An inhibitor layer of butanethiol (bound by BuSH + OH* → C4H9S* + H2O) on hydroxylated m-HfO₂(1̄11) (2.3 terminal OH/nm², 2.3 bridging OH/nm²) (in-plane cell area 1.31 nm², areal density of 0.8 molecules/nm²) was studied in r2SCAN+rVV10, where its mean surface-adsorbate S-Hf bond length equals 2.72 Å, its mean Bader charge of the largest adsorbed fragment of a molecule equals -0.62 e and its change in cell dipole moment relative to the uninhibited surface, positive with the positive end outward equals 0.15 e Å.